Computed values

Crystal	Symmetry	System	Theory	Remark	Result
RhPdCu6	P4/mmm	on the lattice of RhNiCu6	DFT-LDA	doubtful	density of states within about 0.2 eV of the Fermi level 0.666 states/eV per atom
LaYAuGe	#38	-	HSE06 hybrid DFT	-	density of states within about 0.2 eV of the Fermi level 0.442 states/eV per atom; mean Fermi velocity 3.582 10⁵ m/s; shear modulus (Hill average) 36.71 GPa; Young's modulus (Hill average) 94.27 GPa; Poisson's ratio (Hill average) 0.284; longitudinal speed of sound in a polycrystal 3.916 km/s